{"formula": "rhombohedral ordered Sc0.5Ga0.5N", "sg": "R-3m, rhombohedral", "case": "O_N, 1 in 14", "xc": "SevenNet-l3i5 (machine-learned potential)", "substitution energy E_sub [eV]": -2.54}
{"formula": "orthorhombic ordered W0.5Mo0.5Se2", "sg": "Pmma, orthorhombic", "case": "I_Se (next to 2 Mo and 1 W), 1 in 16", "xc": "rev-vdW-DF2", "remark": "doubtful: it includes the strain energy of another functional's geometry", "substitution energy E_sub [eV]": 1.65}
{"formula": "Pb3S2Se", "sg": "I4/mmm", "case": "P substituting for S, 1 in 10", "xc": "DFT (r2SCAN)", "substitution energy E_sub [eV]": 2.04}
{"formula": "InSbTe3", "case": "As_Te (next to 3 In and 3 Sb) in a sheet, 1 in 12", "xc": "PBE+D3(BJ)", "remark": "doubtful: it includes the strain energy of another functional's geometry", "substitution energy E_sub [eV]": 0.81}
{"formula": "rhombohedral CHfOSr", "sg": "R3m, rhombohedral", "case": "N_O, 1 in 7", "xc": "DFT-PBE", "substitution energy E_sub [eV]": 3.91}
{"formula": "trigonal ordered Ta0.5Nb0.5C", "sg": "P3m1, trigonal", "case": "Sc_Ta, 1 in 9", "xc": "DFT-PBE", "substitution energy E_sub [eV]": 0.74}
{"formula": "tetragonal ordered CsCl0.5Br0.5", "sg": "P4/mmm, tetragonal", "case": "S_Cl, 1 in 8", "xc": "MACE-MPA-0 (machine-learned potential)", "substitution energy E_sub [eV]": 3.07}
{"formula": "trigonal Cd3SSeTe", "sg": "P3m1, trigonal", "case": "Cl_S (site 2 of 2), 1 in 6", "xc": "MACE-MPA-0 (machine-learned potential)", "substitution energy E_sub [eV]": -0.14}
{"formula": "orthorhombic ordered In0.25Sc0.75N", "sg": "Pmm2, no. 25", "case": "scandium-site mercury (site 3 of 3), biaxially strained by +2% in the (001) plane ({10-10} in parent hexagonal indices), 1 out of 12 replaced", "xc": "DFT-PBE", "substitution energy E_sub [eV]": 6.99}
{"formula": "delta′-NNb", "case": "C_N, 1 in 18", "xc": "DFT-PBE", "substitution energy E_sub [eV]": 1.02}
{"formula": "monoclinic HfSe4Sn", "sg": "P2/m, monoclinic", "case": "S_Se (next to 2 Hf and 1 Sn), 1 in 16", "xc": "PBE+D3(BJ)", "substitution energy E_sub [eV]": -0.42}
{"formula": "trigonal NbReSi", "sg": "P31m, trigonal", "case": "Al_Si (6-fold site), 1 in 9", "xc": "DFT (r2SCAN)", "substitution energy E_sub [eV]": 0.70}